formula  system  method  remark  average per-bond ICOHP of a 3-fold ruthenium-coordinated chlorine adatom at an fcc site (Cl–Ru bonds) [eV]  avg. Cl-Ru ICOBI bond order (fcc hollow, added Cl bonded to 3 Ru)
Ru(0001) surface carrying 11.9 adsorbed chlorine atoms per nm², with no termination before adsorption  0.76 nm^2 surface supercell  r²SCAN+rVV10  from a provisional projection  -1.89  0.26